First-principles data

compound  symmetry  system  functional  result
Rb2GaAlO4  I-4, #82  -  DFT (PBEsol)  frequency of the lowest Γ-point optical mode (negative values denote imaginary frequencies) 81.36 1/cm; average high-frequency dielectric constant 3.054; orientationally averaged refractive index in the long-wavelength limit 1.748; optical birefringence (extraordinary minus ordinary) -0.017
Y2CuZnSb2O2  P-4m2, #115  -  DFT (r2SCAN)  formation energy -1.9 eV per atom
In2Al4P3Sb3  P3m1, #156  -3% biaxial strain in the (11-20) plane, other dimensions held  DFT (PBEsol)  frequency of the lowest Γ-point optical mode (negative values denote imaginary frequencies) 17.86 1/cm
Ta5Zn  P-62m, #189  -  OFR2  average volume per atom 18 Å3/atom
Pt4S2SeOTe4  Cm, #8  -  hybrid DFT (HSE06)  DOS near EF (about ±0.4 eV) 0.158 states/eV per atom
K4BeP2  R-3m, #166  -  DFT-LDA  computed VBM–CBM gap 1.2 eV
Cd3In3P3SeS2  Cm  -  HISS  vL (polycrystal) 4.643 km/s; aggregate shear-wave velocity VS 2.414 km/s; Debye temperature from elastic constants 272.7 K
MgLa2TiO6  R-3, #148  -  MACE-MPA-0 (machine-learned potential)  frequency of the lowest Γ-point optical mode (negative values denote imaginary frequencies) -38.67 1/cm
Ag5Cu  P-3m1, #164  -  optB88-vdW  DOS near EF (about ±0.2 eV) 0.274 states/eV per atom
HfSn3O8  C2/m  -  DFT-LDA  average volume per atom 12 Å3/atom
LaGa2Si2  P-3m1, #164  -  hybrid DFT (HSE06)  formation energy -0.4 eV per atom
In4NP2As  P-4m2, #115  -  DFT (PBEsol)  arithmetic mean of the Voigt and Reuss shear moduli 30.91 GPa; VRH-averaged elastic modulus E 81.42 GPa; second-order elastic constant C11 123.2 GPa; second-order elastic constant C12 43.76 GPa; second-order elastic constant C13 60.00 GPa; second-order elastic constant C33 94.95 GPa